[r2SCAN-D4//ωB97X-D3(BJ)] the gas-phase dissociative ionization e⁻ + TiF4(py) → TiF4⁺ + pyridine + 2 e⁻, py: pyridine (remark: not checked against measurements): minimum energy thermochemically required for the reaction at 0 K = 15.18 eV
[B2GP-PLYP-D3(BJ)//ωB97X-D3(BJ)] the gas-phase dissociative ionization e⁻ + Ir(CO)(PH3) → Ir(PH3)⁺ + CO + 2 e⁻ (remark: not checked against measurements): minimum energy thermochemically required for the reaction at 0 K = 9.99 eV
[r2SCAN-D4//ωB97X-D3(BJ)] gas-phase dissociative electron attachment e⁻ + Ge(tBu)Cl3 → Ge(tBu)Cl2⁻ + Cl (remark: not checked against measurements): minimum energy thermochemically required for the reaction at 0 K = 1.21 eV
[PBE0-D3(BJ)//ωB97X-D3(BJ)] gas-phase dissociative electron attachment e⁻ + PCl2(OiPr) → PCl2 + OiPr⁻ (remark: not checked against measurements): minimum energy thermochemically required for the reaction at 0 K = 1.99 eV